First-principles data

According to RPBE, a ReSTe(001) slab (F-43m, #216) (thickness t = 10.2 Å) has a WF of 4.51 eV.

At the DFT-PBEsol level, a HfMoP2(010) slab (Imm2, #44) (thickness t = 5.1 Å) shows a WF of 4.42 eV.

At the DFT-PBEsol level, the (001) surface of tungsten digermanide (WGe2) (I4/mmm, #139) (thickness t = 4.1 Å) shows a WF of 4.58 eV.

At the optB86b-vdW level, the (100) surface of BaFeCoAs2 (I-4m2) (5.9 Å film) (remark: doubtful) shows a WF of 3.79 eV.

According to DFT-PBEsol, an AuCuSn2(10-10) slab (P-3m1, #164) (thickness t = 3.7 Å) has a WF of 4.39 eV.

At the DFT-PBEsol level, an ordered Zr0.5Ti0.5Si(010) slab (Pmn2_1, #31) (thickness t = 6.7 Å) shows a WF of 2.74 eV.

At the DFT (LDA) level, a two-dimensional structure of Bi2Te3-type indium sesquitelluride (R-3m, #166) (2-layer slab) shows a WF of 5.40 eV.

According to DFT-PBE, a tin dopant on an antimony site (Sn(Sb)) (site 1 of 2) in a sheet of Bi2Sb4Se3Te6 (with 12.5% tin) has a WF of 4.91 eV.

At the DFT-r2SCAN level, a Pt3Pd2(001) slab (C2/m, #12) (thickness t = 13.1 Å) shows a WF of 4.82 eV.

According to PBEsol+D3, a tin dopant on a gallium site (Sn(Ga)) in a sheet of gallium monoselenide (GaSe) (1/18 substitution) (remark: doubtful) has a WF of 4.01 eV.

According to DFT-PBE, a MnIrSi(010) slab (Pnma, #62) (thickness t = 5.8 Å) has a WF of 4.70 eV.

According to revPBE, a chlorine dopant on a sulfur site (Cl(S)) (next to 1 Ta and 2 W) in a sheet of TaWS4 (with 4.17% chlorine) (remark: doubtful) has a WF of 5.68 eV.

At the DFT (LDA) level, the (110) surface of TaMnIrAl (F-43m) (6.4 Å film) (remark: doubtful) shows a WF of 4.92 eV.

According to DFT (LDA), a RuRhCoAl3(010) slab (Amm2, #38) (thickness t = 6.2 Å) has a WF of 5.01 eV.

At the DFT-PBE level, a HfTi2N3(010) slab (C2/c, #15) (thickness t = 9.2 Å) shows a WF of 2.90 eV.

At the DFT-r2SCAN level, a hexagonal GST-124(10-11) slab (thickness t = 11.2 Å) shows a WF of 4.92 eV.